DFT results

| compound | symmetry | functional | net magnetic moment μ [μB per atom] |
|---|---|---|---|
| Ni4B | R-3m | r²SCAN | 0.19 |
| BaFeSbO6 | P312 | AM05 | 0.33 |